First-principles data

C3H8S2 (No. 14) by r2SCAN+rVV10 => conduction-band density-of-states effective mass 2.7 m0, effective conduction band density of states (300 K) 1.1e+20 cm^-3, E_CB2 − E_CB1 0.00 eV, mh 3.5 m0, mdh* 5.9 m0, hole effective density of states (Nv) at 300 K 3.6e+20 cm^-3